hybrid DFT (HSE06) predicts that N substituting for B in Ta2Co6B in Fm-3m (1 in 4) has a total spin magnetic moment of the cell of 14.21 μB and a maximum atom-resolved spin moment of 1.067 μB.
DFT (r2SCAN) predicts that the RuNiCu2 (11-20) surface in No. 160 (7.7 Å thin film) has a calculated energy band gap of 0.00 eV.
PBEsol+DMFT predicts that BaLaNiRuO6 in I-4 has a maximum dynamically screened moment of a d shell in the paramagnetic state of 2.406 μB and an instantaneous d-shell moment (maximum over sites) of 2.707 μB.
DFT (LDA) gives the V_{Pd}× defect in TiPdNiSn in No. 216 (32-atom cell, μi = μi(pure element)) (remark: doubtful: it includes the strain energy of another functional's geometry) a defect formation enthalpy ΔHf of 1.16 eV.